Computed values

## monoclinic HfO2 (space group P21/c), F on O's site next to S on O's site, charge 0, spin 1/2, on the O site with 3 Hf at a mean 2.08 Å and the O site with 3 Hf at a mean 2.08 Å, about C1 symmetry, nucleus: Hf with 7 O at 2.05 to 2.26 Å, 3.17 Å from the atom with the most spin
DD-PBE0 on HSE06 geometries results
remark: hardly checked against measurements for such a metal; this charge is never the stable one; the orbital term is left out, and may be large; the isotropic part lacks core polarization
A_iso(¹⁷⁷Hf): -18.6 MHz
¹⁷⁷Hf anisotropic hyperfine parameter b (A∥ = a + 2b): 4.86 MHz